Simulation summary

Formula, Theory, Calculated direct band gap [eV]
ilmenite (TiFeO3), DFT-HSE06, 2.03